DFT results

Crystal & Space group & Method & Bulk modulus K [GPa] & lab value \\
\hline
WZ GaAs & - & r²SCAN+rVV10 & 75 & GaAs (F-43m): bulk modulus 75.5 GPa (300 K, adiabatic) \\
Ni$_{2}$RuRe$_{3}$O$_{12}$ & Cmmm & DFT (r2SCAN) & 208 & - \\